Simulation summary

With r²SCAN, we obtain for Pt3C [R-3m] a volume of 13.3 Å³ per atom.
With HSE06, we obtain for Al2MnBO6 [Pnma] a volume of 8.7 Å³ per atom.
With r²SCAN, we obtain for Nb2NiN4 [C2/m] an energy of formation of -0.72 eV per atom.
With r²SCAN, we obtain for Mo9V4N14 [P63/m] a bulk modulus of 320 GPa.
Calculations on RuHfNa3O6 [R-3c] with r²SCAN yield a net moment of 0.00 μB per atom.
With r²SCAN, we obtain for Sr5Sn2Ge [P21/c] a net moment of 0.00 μB per atom.
With r²SCAN, we obtain for Ba5Zr2P3 [Pc] (remark: the magnetic order is undecided) a largest atomic moment of 0.08 μB, a magnetisation of 0.03 T and a size of the spin polarisation at Fermi level of 11 %.
Calculations on the (0001) surface of Fe9Hf2Ge4Si2 [R-3m] with r²SCAN yield a surface energy of 1.49 J/m².
Calculations on Cu2YO4 [C2/c] with r2SCAN+U yield a largest atomic moment of 0.64 μB, a magnetisation of 0.00 T and a lead of parallel spins over the best other order of -2 meV per magnetic atom.
Calculations on NaBiTc2O6 [Pmn21] with r2SCAN+rVV10 yield a volume of 11.7 Å³ per atom.
Calculations on AlPt3O2 [P-3m1] with r²SCAN yield a volume of 12.2 Å³ per atom.
Calculations on the (112) surface of Cu2AgSbS4 [I-42m] with r²SCAN yield a surface energy of 0.35 J/m².
With r²SCAN, we obtain for Ca5B3O9F [Cm] a density of 2.91 g/cm³, an energy above competing phases of 4 meV/atom and a cohesive energy of 6.31 eV/atom.
With r2SCAN+DMFT at 600 K with a fixed double counting, we obtain for Ti4Mn2Al [R-3m] (double counting: fixed, bands: r2scan, kelvin: 600) a magnetic ions' share of the states at the poorer edge of the gap by DMFT, taken as 0 if there is no gap or a wide band sets it of 0.00 %.
With r²SCAN, we obtain for MAX-phase GaCr2N a volume of 11.6 Å³ per atom.
Calculations on Rb2CsAs [Fm-3m] with r²SCAN yield a shear modulus of 7 GPa and a Young's modulus of 19 GPa.